Relaxed structures from a DFT study of Sb on As's site at the perfect screw dislocation in GaAs (F-43m)

They can include metastable forms and reference structures, such as a clean host or a free molecule. Learned potentials proposed many of the starting structures, and made any amorphous part.

The defect in the dipole's cell (As287Ga288Sb), relaxed in r2SCAN:
576
Lattice="21.2493 -19.6576 2.0034 20.655 19.6576 -2.0062 0 0 16.0337" pbc="T T T"
Ga 30.105 10.235 -0.973
As 27.774 9.471 -0.756
Ga 13.841 6.882 -0.674
As 13.847 9.334 -0.739
As 25.464 6.184 -0.566
Ga 16.158 10.175 -0.593
Ga 23.124 10.262 -0.569
As 16.156 12.631 -0.554
Ga 25.429 13.561 -0.594
As 18.511 6.123 -0.506
Ga 20.821 6.965 -0.49
As 20.81 9.421 -0.529
As 23.114 12.719 -0.506
Ga 18.464 13.475 -0.468
Ga 18.54 3.671 -0.364
As 18.441 15.928 -0.319
Ga 20.74 16.785 -0.292
Ga 40.741 0.404 0.033
As 20.668 19.234 -0.024
Ga 5.79 0.484 0.112
As 25.699 -3.656 0.38
Ga 14.121 -2.955 0.378
Ga 29.985 0.555 0.355
As 5.689 2.924 0.385
Ga 35.985 3.612 0.435
Ga 28.012 -2.808 0.461
As 33.678 2.739 0.614
Ga 8.004 3.695 0.619
As 11.852 -3.882 0.69
As 8.01 6.161 0.733
As 30.405 -6.949 0.839
Ga 11.81 -6.297 0.77
Ga 31.285 6.958 0.904
As 10.337 9.397 0.984
As 31.29 9.415 0.981
As 9.459 -6.967 1.118
Ga 10.331 6.936 1.063
Ga 32.717 -6.166 1.216
As 28.94 6.255 1.212
Ga 12.669 10.164 1.217
As 32.705 -3.686 1.318
As 12.727 2.782 1.329
Ga 28.955 3.832 1.289
Ga 26.613 10.285 1.29
As 15.02 6.085 1.375
Ga 24.3 7.001 1.445
As 17.326 9.377 1.428
As 24.295 9.457 1.419
As 26.614 12.746 1.363
Ga 14.984 13.445 1.438
Ga 7.04 -2.766 1.526
Ga 15.032 3.629 1.518
As 21.989 6.157 1.522
Ga 17.333 6.921 1.475
Ga 19.638 10.217 1.476
As 19.627 12.671 1.529
Ga 21.935 13.515 1.523
As 4.739 -3.637 1.585
Ga 35.034 -2.933 1.597
As 26.664 2.907 1.571
As 10.711 -0.568 1.655
As 19.709 2.851 1.676
Ga 22.011 3.702 1.66
As 21.901 15.968 1.683
As 34.904 -0.487 1.932
Ga 12.945 0.367 1.913
Ga 26.602 0.437 1.882
As 17.499 -0.454 2.018
As 24.334 -0.396 1.972
Ga 2.288 0.441 2.006
Ga 19.79 0.404 1.962
Ga 37.226 0.374 2.02
As 6.959 -0.331 2.094
As 20.011 -16.804 2.295
Ga 22.313 -15.95 2.309
As 22.194 -3.691 2.281
Ga 17.568 -2.904 2.269
Ga 24.495 -2.836 2.317
As 22.286 -13.497 2.445
As 19.921 -6.988 2.439
Ga 22.231 -6.144 2.442
As 15.268 -3.752 2.399
As 37.172 2.815 2.391
Ga 4.536 3.732 2.407
Ga 17.627 -12.742 2.492
Ga 24.597 -12.66 2.517
As 17.62 -10.284 2.542
As 24.594 -10.202 2.546
Ga 19.933 -9.443 2.49
Ga 15.278 -6.205 2.536
As 15.311 -13.581 2.592
As 26.911 -6.904 2.603
As 29.267 -3.625 2.606
Ga 10.611 -2.913 2.609
Ga 26.907 -9.36 2.679
As 9.177 3.012 2.721
Ga 32.474 3.643 2.75
Ga 12.965 -9.474 2.758
As 12.968 -7.026 2.771
Ga 29.243 -6.096 2.783
As 32.475 6.107 2.836
Ga 30.012 0.619 2.933
Ga 30.11 10.251 3.037
Ga 9.077 0.608 3.066
As 11.524 6.104 3.136
As 33.925 -7.044 3.212
Ga 8.288 -6.097 3.186
Ga 11.525 3.638 3.229
As 30.124 3.024 3.259
Ga 13.844 6.91 3.337
Ga 27.777 7.017 3.268
As 13.836 9.369 3.27
As 27.78 9.471 3.266
As 8.314 -3.627 3.36
Ga 31.562 -2.914 3.371
As 25.464 6.191 3.442
Ga 16.154 10.186 3.415
Ga 23.12 10.255 3.44
Ga 25.425 13.554 3.407
As 18.503 6.112 3.502
Ga 20.814 6.958 3.516
As 20.807 9.414 3.478
As 16.148 12.642 3.455
As 23.113 12.71 3.5
Ga 18.458 13.482 3.541
As 36.225 -3.759 3.581
Ga 3.545 -2.831 3.648
As 16.217 2.808 3.582
Ga 18.527 3.657 3.645
Ga 25.485 3.736 3.556
Ga 38.524 -2.907 3.704
As 23.182 2.891 3.681
As 18.43 15.937 3.692
Ga 20.73 16.791 3.721
As 27.894 -0.332 3.872
As 38.461 -0.455 3.958
As 3.391 -0.393 3.992
As 20.952 -0.424 3.988
Ga 16.26 0.37 3.961
Ga 23.226 0.441 3.955
Ga 40.753 0.403 4.007
As 20.645 19.24 3.995
As 13.933 -0.484 4.064
Ga 5.657 0.441 4.075
Ga 33.893 0.368 4.072
As 23.483 -16.769 4.289
Ga 18.828 -15.998 4.331
As 18.735 -3.727 4.287
Ga 21.033 -2.872 4.256
As 31.656 -0.565 4.33
Ga 18.76 -6.181 4.436
As 25.688 -3.639 4.385
Ga 14.077 -2.927 4.385
Ga 27.989 -2.767 4.439
As 5.711 2.908 4.394
As 18.801 -13.541 4.474
As 25.763 -13.473 4.528
Ga 21.114 -12.697 4.457
As 21.105 -10.24 4.497
Ga 23.419 -9.399 4.533
As 16.451 -7.021 4.525
As 23.41 -6.942 4.471
Ga 35.984 3.633 4.459
Ga 14.145 -12.76 4.642
Ga 16.456 -9.475 4.563
Ga 25.725 -6.098 4.561
As 33.679 2.787 4.648
Ga 28.076 -12.655 4.699
As 14.145 -10.309 4.711
As 28.077 -10.202 4.705
As 11.743 -3.661 4.676
Ga 7.999 3.832 4.68
Ga 11.758 -6.146 4.771
As 7.989 6.253 4.756
Ga 30.404 -9.426 4.936
As 30.412 -6.971 4.852
Ga 31.279 6.945 4.905
As 10.34 9.408 4.993
As 31.286 9.405 4.983
As 9.449 -6.943 5.134
Ga 10.335 6.951 5.07
Ga 32.764 -6.301 5.206
As 28.954 6.18 5.234
As 32.805 -3.883 5.289
Ga 28.945 3.718 5.345
Ga 12.669 10.173 5.253
Ga 26.6 10.297 5.293
As 12.721 2.733 5.367
As 15.014 6.069 5.38
As 17.325 9.373 5.432
As 24.29 9.452 5.428
As 26.598 12.747 5.373
Ga 7.06 -2.808 5.5
Ga 15.029 3.606 5.535
As 21.983 6.159 5.529
Ga 17.328 6.914 5.483
Ga 24.294 6.996 5.454
Ga 19.638 10.216 5.483
As 19.631 12.673 5.533
Ga 14.983 13.444 5.458
Ga 21.942 13.52 5.529
As 4.746 -3.652 5.584
Ga 35.075 -2.958 5.6
As 26.634 2.928 5.579
Ga 9.041 0.556 5.671
As 19.707 2.851 5.681
Ga 22.009 3.706 5.662
As 21.913 15.975 5.684
Ga 26.716 0.485 5.842
As 35.137 -0.507 5.946
Ga 19.77 0.401 5.936
As 17.491 -0.462 5.964
As 6.834 -0.388 6.026
As 24.417 -0.379 5.973
Ga 2.283 0.44 6.05
Ga 37.38 0.377 6.025
Ga 12.85 0.328 6.129
As 20.009 -16.808 6.298
Ga 22.311 -15.959 6.312
As 22.203 -3.683 6.296
Ga 17.558 -2.909 6.263
Ga 24.504 -2.822 6.332
As 15.26 -3.761 6.38
As 37.195 2.811 6.392
Ga 4.532 3.729 6.388
As 22.287 -13.504 6.451
Ga 17.629 -12.733 6.503
Ga 24.598 -12.663 6.526
Ga 19.936 -9.438 6.502
As 19.925 -6.982 6.452
Ga 15.275 -6.214 6.531
Ga 22.236 -6.139 6.453
As 15.315 -13.567 6.612
As 17.622 -10.277 6.555
As 24.589 -10.209 6.553
As 26.899 -6.93 6.605
As 29.222 -3.658 6.581
Ga 12.96 -9.48 6.731
Ga 26.907 -9.388 6.68
As 12.958 -7.026 6.718
As 9.171 2.868 6.653
Ga 29.22 -6.116 6.781
Ga 10.609 -3.014 6.823
Ga 32.43 3.647 6.783
As 32.457 6.111 6.849
As 31.643 -0.588 6.923
Ga 30.105 10.238 7.043
As 10.696 -0.589 7.081
As 11.509 6.099 7.139
Ga 8.267 -6.104 7.207
Ga 31.556 -3.019 7.171
Ga 11.48 3.637 7.204
Ga 27.763 7.039 7.241
As 33.919 -7.034 7.269
As 30.112 2.891 7.322
Ga 13.841 6.885 7.342
As 13.845 9.338 7.274
As 27.771 9.481 7.258
As 8.271 -3.648 7.401
As 25.461 6.188 7.448
Ga 16.157 10.176 7.423
Ga 23.124 10.263 7.448
Ga 25.429 13.561 7.424
As 18.511 6.123 7.512
Ga 20.821 6.965 7.528
As 20.811 9.421 7.489
As 16.155 12.632 7.462
As 23.114 12.719 7.512
Ga 18.463 13.475 7.548
As 36.217 -3.76 7.614
As 16.242 2.815 7.599
Ga 25.475 3.733 7.591
Ga 38.518 -2.91 7.724
Ga 3.561 -2.823 7.651
As 23.17 2.891 7.687
Ga 18.54 3.671 7.653
As 18.44 15.929 7.698
Ga 20.74 16.785 7.725
As 27.756 -0.398 7.933
Ga 33.805 0.333 7.87
Ga 23.206 0.44 7.924
As 38.466 -0.461 8.016
As 3.488 -0.38 8.005
As 20.917 -0.42 7.98
Ga 16.426 0.379 7.966
Ga 40.743 0.403 8.041
As 20.665 19.234 7.99
As 14.186 -0.505 8.053
Ga 5.791 0.484 8.129
As 23.476 -16.767 8.3
Ga 18.839 -15.989 8.339
As 18.719 -3.722 8.293
Ga 21.019 -2.869 8.259
Ga 29.951 0.577 8.271
Ga 18.75 -6.177 8.444
As 25.688 -3.662 8.395
Ga 14.122 -2.954 8.395
As 5.689 2.923 8.402
As 18.808 -13.537 8.481
As 25.765 -13.473 8.539
Ga 21.118 -12.697 8.463
As 21.106 -10.243 8.504
Ga 23.418 -9.405 8.542
As 16.438 -7.015 8.535
As 23.406 -6.951 8.481
Ga 27.999 -2.819 8.471
Ga 35.98 3.61 8.451
Ga 16.446 -9.471 8.572
Ga 25.72 -6.116 8.568
As 33.669 2.738 8.621
Ga 8.005 3.695 8.636
Ga 14.13 -12.746 8.654
Ga 28.072 -12.634 8.743
As 14.123 -10.282 8.719
As 28.076 -10.185 8.731
As 11.853 -3.881 8.707
Ga 11.81 -6.295 8.787
As 8.01 6.16 8.75
Ga 30.41 -9.418 8.947
As 30.405 -6.955 8.854
Ga 31.286 6.962 8.92
As 10.336 9.397 9.002
As 31.291 9.419 8.997
As 9.459 -6.965 9.134
Ga 10.33 6.937 9.08
Ga 32.718 -6.167 9.214
As 28.933 6.281 9.222
Ga 12.668 10.168 9.231
As 32.71 -3.689 9.301
As 12.727 2.783 9.346
Ga 28.938 3.866 9.292
Ga 26.613 10.286 9.309
As 15.019 6.088 9.392
As 17.325 9.377 9.445
As 24.295 9.457 9.437
As 26.615 12.746 9.381
Ga 7.04 -2.766 9.544
Ga 15.032 3.631 9.536
As 21.99 6.157 9.54
Ga 17.333 6.921 9.493
Ga 24.301 7.002 9.462
Ga 19.637 10.217 9.494
As 19.625 12.672 9.547
Ga 14.981 13.446 9.453
Ga 21.934 13.516 9.541
As 4.739 -3.637 9.603
Ga 35.037 -2.926 9.612
As 26.658 2.912 9.582
As 10.711 -0.567 9.673
As 19.71 2.851 9.694
Ga 22.011 3.701 9.678
As 21.899 15.968 9.701
As 34.925 -0.475 9.918
Ga 12.945 0.368 9.931
Ga 26.569 0.439 9.875
As 17.5 -0.454 10.036
As 24.31 -0.399 9.979
Ga 2.286 0.44 10.023
Ga 19.791 0.404 9.981
Ga 37.244 0.378 10.017
As 6.958 -0.331 10.113
As 20.011 -16.806 10.31
Ga 22.312 -15.952 10.324
As 22.191 -3.694 10.298
Ga 17.569 -2.904 10.287
Ga 24.49 -2.837 10.333
As 15.268 -3.751 10.416
As 37.175 2.819 10.404
Ga 4.535 3.731 10.424
As 22.284 -13.5 10.461
Ga 17.624 -12.743 10.509
Ga 24.594 -12.665 10.534
Ga 19.932 -9.445 10.507
As 19.919 -6.989 10.455
Ga 22.229 -6.146 10.459
As 15.308 -13.583 10.608
As 17.618 -10.285 10.558
As 24.588 -10.209 10.562
As 26.898 -6.92 10.619
Ga 15.279 -6.204 10.553
As 29.242 -3.663 10.609
Ga 10.611 -2.913 10.626
Ga 26.9 -9.372 10.695
As 9.176 3.012 10.738
Ga 12.966 -9.472 10.774
As 12.969 -7.024 10.787
Ga 29.226 -6.123 10.798
Ga 29.912 0.689 10.837
Ga 32.477 3.638 10.76
As 32.475 6.106 10.851
Ga 9.076 0.608 11.083
Ga 30.111 10.251 11.055
As 33.92 -7.039 11.224
Ga 8.288 -6.097 11.204
Ga 11.525 3.639 11.246
As 11.524 6.106 11.153
As 30.11 3.063 11.254
Ga 27.778 7.016 11.292
As 13.834 9.374 11.287
As 27.781 9.471 11.286
As 8.314 -3.627 11.378
Ga 31.545 -3.014 11.352
Ga 13.843 6.913 11.353
Ga 16.153 10.188 11.432
Ga 25.425 13.552 11.425
As 18.504 6.112 11.52
As 25.466 6.19 11.46
Ga 20.815 6.958 11.534
As 20.808 9.414 11.495
Ga 23.121 10.255 11.458
As 16.145 12.644 11.471
As 23.112 12.71 11.517
As 36.222 -3.756 11.596
As 16.218 2.809 11.599
Ga 25.488 3.735 11.574
Ga 18.455 13.484 11.558
Ga 38.523 -2.903 11.72
Ga 3.544 -2.832 11.666
As 23.185 2.89 11.7
Ga 18.528 3.657 11.663
As 18.426 15.94 11.71
Ga 20.727 16.792 11.738
As 27.858 -0.329 11.857
As 38.46 -0.452 11.973
As 3.387 -0.393 12.009
As 20.956 -0.423 12.009
Ga 16.262 0.37 11.979
Ga 23.232 0.441 11.976
Ga 40.752 0.404 12.022
As 20.639 19.241 12.015
As 13.935 -0.483 12.082
Ga 5.654 0.44 12.093
Ga 34.013 0.42 12.077
As 23.482 -16.77 12.305
Ga 18.83 -15.995 12.345
As 18.736 -3.727 12.305
Ga 21.035 -2.872 12.274
Sb 31.633 -0.542 12.341
As 25.689 -3.637 12.4
Ga 14.077 -2.927 12.402
Ga 27.993 -2.767 12.444
As 5.71 2.908 12.412
As 18.803 -13.539 12.491
As 25.762 -13.474 12.545
Ga 21.115 -12.696 12.474
As 21.105 -10.239 12.514
Ga 23.419 -9.399 12.55
As 16.452 -7.02 12.542
As 23.409 -6.941 12.489
Ga 18.761 -6.18 12.454
Ga 36.004 3.659 12.475
Ga 16.457 -9.474 12.579
Ga 25.724 -6.098 12.578
Ga 14.144 -12.758 12.658
Ga 28.075 -12.657 12.716
As 14.145 -10.307 12.727
As 28.075 -10.205 12.722
As 11.744 -3.661 12.693
As 33.707 2.817 12.661
Ga 7.998 3.832 12.697
Ga 11.758 -6.146 12.788
As 7.988 6.253 12.774
As 30.413 -6.975 12.869
Ga 31.282 6.941 12.923
Ga 30.402 -9.428 12.954
As 10.34 9.408 13.012
As 31.287 9.402 13
Ga 10.334 6.951 13.088
As 9.45 -6.943 13.152
Ga 32.77 -6.318 13.234
As 32.803 -3.908 13.311
As 28.96 6.169 13.256
Ga 12.669 10.17 13.277
Ga 26.602 10.293 13.314
As 12.721 2.733 13.384
Ga 28.953 3.704 13.376
As 15.013 6.07 13.396
As 17.324 9.374 13.448
As 24.291 9.45 13.446
As 26.599 12.744 13.392
Ga 7.06 -2.809 13.517
As 21.985 6.157 13.547
Ga 17.328 6.915 13.5
Ga 24.296 6.994 13.473
Ga 19.638 10.217 13.499
As 19.63 12.674 13.549
Ga 14.983 13.443 13.477
Ga 21.941 13.52 13.545
As 4.745 -3.653 13.602
Ga 35.069 -2.958 13.615
As 26.639 2.927 13.599
Ga 15.029 3.606 13.551
Ga 9.04 0.555 13.688
As 19.71 2.851 13.699
Ga 22.013 3.704 13.681
As 21.912 15.976 13.701
Ga 26.734 0.487 13.863
As 17.496 -0.462 13.982
As 35.159 -0.505 13.981
As 6.832 -0.388 14.042
As 24.432 -0.378 13.996
Ga 19.776 0.401 13.957
Ga 12.849 0.327 14.145
Ga 2.279 0.441 14.068
Ga 37.397 0.377 14.054
As 20.009 -16.806 14.314
Ga 22.311 -15.958 14.328
As 22.209 -3.68 14.314
Ga 17.559 -2.909 14.281
As 15.261 -3.761 14.397
Ga 24.512 -2.821 14.351
As 37.2 2.815 14.409
Ga 4.531 3.73 14.406
As 22.287 -13.503 14.467
Ga 17.639 -12.722 14.52
Ga 24.598 -12.662 14.543
Ga 19.94 -9.433 14.519
As 19.928 -6.978 14.469
Ga 15.276 -6.214 14.548
Ga 22.239 -6.135 14.471
As 15.326 -13.548 14.628
As 17.627 -10.268 14.572
As 24.589 -10.208 14.57
As 26.9 -6.928 14.621
As 29.228 -3.652 14.599
Ga 12.96 -9.481 14.748
Ga 26.908 -9.386 14.697
As 12.958 -7.026 14.735
As 9.171 2.868 14.67
Ga 29.221 -6.111 14.795
Ga 10.609 -3.015 14.84
Ga 32.439 3.642 14.808
As 32.461 6.107 14.867
As 10.695 -0.59 15.097
As 31.666 -0.613 15.059
Ga 8.267 -6.105 15.225
Ga 31.568 -3.046 15.211
Ga 11.48 3.637 15.221
As 11.509 6.098 15.156
As 33.919 -7.039 15.301
Ga 27.77 7.026 15.266
As 8.271 -3.649 15.418
As 30.13 2.858 15.35
As 36.214 -3.76 15.63
As 16.242 2.814 15.614
Ga 25.481 3.728 15.614
Ga 38.514 -2.907 15.744
Ga 3.56 -2.823 15.667
As 23.175 2.89 15.706
Ga 33.825 0.33 15.914
Ga 23.223 0.439 15.95
As 3.487 -0.38 16.022
As 20.928 -0.419 16.001
As 27.787 -0.388 15.967
Ga 16.426 0.379 15.982
As 14.185 -0.506 16.069
As 38.464 -0.46 16.051
As 23.475 -16.766 16.317
As 18.721 -3.72 16.31
Ga 21.022 -2.867 16.277
Ga 18.842 -15.986 16.357
As 18.811 -13.534 16.498
Ga 21.121 -12.694 16.48
As 21.109 -10.24 16.521
As 23.411 -6.946 16.498
Ga 18.751 -6.175 16.462
As 25.765 -13.472 16.556
Ga 16.447 -9.47 16.59
Ga 23.422 -9.401 16.559
As 16.439 -7.013 16.553
Ga 25.726 -6.11 16.586
Ga 14.133 -12.744 16.672
As 14.124 -10.281 16.737
As 28.077 -10.183 16.748
Ga 28.072 -12.632 16.76
Ga 30.41 -9.413 16.965
